Calculated properties

S_O in monoclinic HfO2 (P2_1/c, #14) (ground-state configuration in each charge state) was studied in HSE (remark: not checked against measurements), where its relaxation volume in charge state +2 with the Fermi level at the valence band maximum equals 7.0 Å^3, its Ω_rel for q = +2 with EF at the conduction-band minimum equals 7.1 Å^3, its slope of defect formation energy vs. (001) biaxial tensile strain, charge state +2, Fermi level at VBM equals -188 meV/% and its strain derivative of the defect formation energy under uniaxial tension along [100], charge state +2, Fermi level at the VBM equals -4 meV/%. Within PBEsol (partly with r2SCAN force constants) + T-matrix and Boltzmann transport, Cu_Ga in zincblende GaAs (1×10²⁰ cm⁻³ of defects in the -2 charge state, neglecting phonon-carrier scattering) (remark: the same calculation in r2SCAN missed its lab check on dopants that give free carriers; the defect's scattering is probably a little low; the change in the bonds probably reaches beyond the atoms calculated) is found to have a lattice thermal conductivity reduction at 300 K of 16 % and an increase in thermal resistivity at 300 K of 5.3 m K/kW. Within r2SCAN+SOC, Y5Pd2In4 (Pbam, #55) (crystal structure from r2SCAN, cell edges c, a, b in order of increasing length) is found to have a ρ₀λ product along a (constant mean free path approximation) of 29.3 ×10⁻¹⁶ Ω m², a ρ₀λ product along b (constant mean free path approximation) of 49.7 ×10⁻¹⁶ Ω m², a c-axis ρ₀λ figure of merit in the constant-mean-free-path approximation of 14.8 ×10⁻¹⁶ Ω m² and a constant-mean-free-path ρλ (harmonic mean over the three principal axes) of 24.6 ×10⁻¹⁶ Ω m². An In atom (bonded to 5 O; 3.25 Å from the defect) at interstitial H (charge +1; as a hydroxyl; nearest metals In at 2.5 Å, In at 2.7 Å, In at 2.8 Å, In at 2.8 Å and In at 2.9 Å) in indium zinc oxide (amorphous, 5 In per 1 Zn) was studied in r²SCAN (remark: such values missed their lab check, which had only other elements; a learned potential made the glass), where its nuclear quadrupole interaction constant C_Q(¹¹⁵In) equals -184 MHz and its EFG tensor asymmetry equals 0.45. The etch step (*Ge)(*GeH)2GeH + H2O(g) → (*GeH)2GeH(OH) + *GeH (H2O breaking the Ge-Ge back bond) on Ge(110):H (1 H per top Ge) (simulation cell of 1.36 nm²) was studied in r2SCAN+rVV10, where its length of the newly formed Ge–O bond in the product equals 1.80 Å and its length of the newly formed Ge–H bond in the product equals 1.53 Å. *Al(C2H5)3I + *ScI2 → *Al(C2H5)2I + *Sc(C2H5)I2 on the mixed Al/Sc-terminated Al3Sc(111) surface was studied in rev-vdW-DF2 (remark: this method puts whole depositions too far uphill; an adsorbate has partly split), where its reaction energy with each species adsorbed separately equals -0.90 eV. Within HSE06 on r2SCAN geometries, an In atom (bonded to 6 O; 3.34 Å from the defect) at interstitial H (charge -1; as H on metal; nearest metals In at 1.8 Å, In at 1.9 Å, Zn at 3.1 Å, In at 3.3 Å and Ga at 3.3 Å) in amorphous indium gallium zinc oxide with an atomic ratio of In:Ga:Zn = 4:1:1 (remark: such values missed their lab check, which had only other elements; a learned potential made the glass; usually not the lowest form at this charge; the sign means little, as η is near 1) is found to have a nuclear quadrupole interaction constant C_Q(¹¹⁵In) of 303 MHz. Within harmonic transition-state theory on r2SCAN+rVV10//rev-vdW-DF2, the reaction Rh(cod)(Cp)* → Rh(cyclo[CH2CH2CHCHCH2CHCHCH])(Cp)* + H* on Rh(111) precovered with 10.2 H per nm² (1.57 nm² cell, cod: 1,5-cyclooctadiene) (remark: the same calculation in rev-vdW-DF2 missed its lab check on clean surfaces' barriers; the slab's lower magnetic state isn't used; may be too fast, as any rise to the separated fragments isn't counted) is found to have a lg(k_fwd/s⁻¹) at 200 °C of 5.3, a lg(k_fwd/s⁻¹) at 300 °C of 6.8 and a lg(k_fwd/s⁻¹) at 400 °C of 7.8. Within HISS, a H_i-V_Ga pair in wurtzite GaN (net magnetization 2 μB (q = 0), 1 μB (q = -1)) (remark: the spin is unsure; such barriers missed their lab check, and real ones can be far lower) is found to have a Marcus barrier height for electron trapping at the defect with charge 0 of 0.85 eV and a hole capture barrier from Marcus theory (initial charge state -1) of 0.35 eV. Within PBE0-D3(BJ)//ωB97X-D3(BJ), gaseous SnMe(NMe2)3 (name: tris(dimethylamido)(methyl)tin) (remark: not checked against measurements) is found to have a vertical ionization energy of 7.08 eV, an adiabatic ionization energy of 6.82 eV, an EA_adiab of 0.10 eV and a negative-ion vertical detachment energy of 1.47 eV. a short-circuited metal-ferroelectric-metal capacitor with (001)-oriented Pca21 Hf0.5Zr0.5O2 and NbN(110) electrodes (cation-ordered monodomain film of 8 cation layers, rocksalt NbN electrodes strained to the film lattice, sharp interfaces, P relative to cubic fluorite) was studied in RPBE on r2SCAN+rVV10 geometries (remark: the same calculation in r2SCAN+rVV10 missed its lab check; includes any change in the interface's bonding), where its change in electron barrier height on polarisation reversal (pointing away from the electrode minus towards it) equals 1.25 eV. the elementary step OBO* + * → BO* + O* on Mo(110) was studied in optB88-vdW//rev-vdW-DF2 (remark: the same calculation in rev-vdW-DF2 missed its lab check), where its forward activation barrier from the adsorbed reactant equals 0.57 eV. Within detailed balance with unit sticking on optB88-vdW//rev-vdW-DF2, the Si-terminated C49-TiSi2(021) slab (cell edges a < c < b) with adsorbed SiCl3CH3 (remark: the same calculation in rev-vdW-DF2 missed its lab check on binding energies) is found to have a log₁₀ of the desorption rate coefficient in s⁻¹ at 200 °C of 11.4, a log₁₀ of the desorption rate coefficient in s⁻¹ at 300 °C of 12.1 and a log₁₀ of the desorption rate coefficient in s⁻¹ at 400 °C of 12.6. Within transition-state theory on ωB97M-V//r2SCAN+rVV10, bis(tert-butylimido)bis(dimethylamido)molybdenum adsorbed on a full inhibitor layer of bis(dimethylamino)dimethylsilane (bound by SiMe2(NMe2)2 + H* → SiC4H12N* + C2H7N; 1.8 per nm²), less one molecule per cell, on amorphous Al2O3 with 7.2 OH/nm² (A = 1.11 nm², P = 10 Pa) (remark: not checked against measurements; crowded by its periodic images; it binds more strongly between the inhibitors; one patch of a glass that a learned potential made; rates may be too high at low temperature; the slab has a lower form; with estimated vibrations) is found to have a base-10 logarithm of the equilibrium fractional coverage of the intact adsorbate at 250 °C, without reactions of -3.2. the surface reaction SiCl4_ad → SiCl3_ad + Cl_ad on Si-terminated MoSi2(112) (tetragonal phase) in the presence of 7.3 coadsorbed N per nm² (in-plane cell area 1.24 nm²) was studied in r2SCAN+rVV10//rev-vdW-DF2 (remark: the same calculation in rev-vdW-DF2 missed its lab check on clean surfaces' barriers; the layer has a lower arrangement that the search missed; the surface itself rearranges; may include a further rebuilding of the surface), where its transition-state energy referenced to the vapour-phase reactant equals 0.38 eV and its transition-state destabilisation relative to the clean surface, both energies referenced to the gas (positive = less stable) equals -0.15 eV. One NH3 molecule in amorphous silicon oxycarbide with 9% C and no H (modelled as Si42C10O64) was studied in PBE0-D3(BJ) on r2SCAN+rVV10 geometries (remark: not checked against measurements; the glass is a bond-switching model; for the intact gas, which may also react with the glass; in some cells a lower path may be missing), where its 5-cell median of the bottleneck energy on the easiest permeation path through the glass, relative to the permeant in vacuum equals 0.26 eV and its median of ETS − E_min for diffusion over 5 cells (TS: highest point of the easiest path through the glass, min: lowest-energy site) equals 1.53 eV. The reaction N-Hf(C5H5)(NMe2)2* + N2H4 → N-Hf(C5H5)(NMe2)(NHNH2)* + HNMe2 (co-reactant's ligand exchange; following N-H* + HfCp(NMe2)3 → N-Hf(C5H5)(NMe2)2* + HNMe2; the grafted Hf is bonded to one NH of the surface) on NH2/NH-terminated β-Si3N4(0001) (6.0 NH2 nm⁻², 6.0 NH nm⁻²) (A = 1.50 nm² per surface cell) was studied in r2SCAN+rVV10, where its R(H-N) in the transition-state geometry, new bond equals 1.24 Å, its R(Hf-N) in the transition-state geometry, new bond equals 2.39 Å, its R(N-H) in the transition-state geometry, bond broken equals 1.32 Å, its R(Hf-N) in the transition-state geometry, bond broken equals 2.33 Å and its lower bound on the magnitude of the imaginary frequency at the transition state equals 990 cm^-1. monoclinic Hf0.5Zr0.5O2 (P21/c) alloyed with Ti at 37.5% of the metal sites (no applied stress, one SQS realization with cell contents Ti12Hf10Zr10O64) was studied in r2SCAN+rVV10, where its CN_eff(O) equals 3.3 and its d_mean(O), bond length equals 2.072 Å. the gas-phase reaction Rh(EtCp)(chd) + H2 → RhH(chd) + EtCpH (chd: 1,3-cyclohexadiene) was studied in transition-state theory on PBE0-D3(BJ) (remark: not checked against measurements; the saddle lies below the separated products; oxidative addition wasn't searched), where its log10 of the pseudo-first-order rate constant in s⁻¹ at 100 Pa of co-reactant and 200 °C equals -15.0, its log10 of the pseudo-first-order rate constant in s⁻¹ at 100 Pa of co-reactant and 300 °C equals -11.6 and its log10 of the pseudo-first-order rate constant in s⁻¹ at 100 Pa of co-reactant and 400 °C equals -9.2. the gas-phase reaction Al(OiPr)3 → AlH(OiPr)2 + Me2CO was studied in PBE0-D3(BJ), where its magnitude of the imaginary frequency at the transition state equals 385 cm^-1, its breaking C-H bond length in the transition state equals 1.963 Å, its breaking Al-O bond length in the transition state equals 1.892 Å and its Al···H separation in the TS structure for the nascent bond equals 1.656 Å. Within a collision-limit estimate on PBE0-D3(BJ), the gas-phase reaction BiMe2(NHMe) → BiMe2 + NHMe (remark: not checked against measurements) is found to have an upper limit of log10 k∞ (k∞ in s⁻¹) at 200 °C of -2.8, an upper limit of log10 k∞ (k∞ in s⁻¹) at 300 °C of 1.0 and an upper limit of log10 k∞ (k∞ in s⁻¹) at 400 °C of 3.6. Within r2SCAN (VASP), hydrogen interstitial at an intrinsic-type stacking fault with (111) fault plane in SiC (F-43m, #216) (net charge +1 e) (remark: not checked against measurements; uncertain by about 0.01 eV from the potential step across the fault) is found to have a minimum segregation energy over sites in the planar fault, for the side of the polar fault on which the defect has the lower energy, negative if bound to the fault of 0.031 eV and a dopant segregation energy at the most favorable site near the fault, taken from the side of the polar fault with the lower dopant energy, negative values meaning segregation is favored of -0.015 eV. Within HSE06-D3(BJ)//r2SCAN+rVV10, the reaction Ru(chd)(CO)3 → Ru(chd)(CO)2* + CO (Ru(chd)(CO)3 = tricarbonyl(1,3-cyclohexadiene)ruthenium) at a full inhibitor layer of acetic acid (bound by AcOH + OH* → C2H3O2* + H2O; 3.4 per nm²), less one molecule per cell, on amorphous SiO2 with 4.1 OH/nm² (A = 1.45 nm² per cell) (remark: not checked against measurements; one patch of a glass that a learned potential made; the slab has a lower form) is found to have an apparent activation energy relative to the separated reactants of 0.91 eV, an activation barrier from the adsorbed state of 1.61 eV, a transition-state destabilization by the inhibitor (positive if raised), inhibited minus uninhibited surface at their respective best sites of 0.12 eV, a ΔE, separated reactants → adsorbed products of 0.72 eV and a reaction energy between isolated reactants and isolated products of 0.88 eV. Within CCSD(T)//ωB97X-D3(BJ), the gas-phase dissociation AlMe2(SiMe3) → AlMe2 + SiMe3 (remark: not checked against measurements) is found to have a BDE(0 K) of 2.99 eV.